Gd₃AlN (space group Pm3̄m)
functional: r2SCAN
maximum local moment m_max: 7.00 μ_B
magnetisation μ0M: 2.25 T
magnitude of the spin polarization at the Fermi level: 38 %
min(E_non-FM) − EFM: 11.1 meV per magnetic atom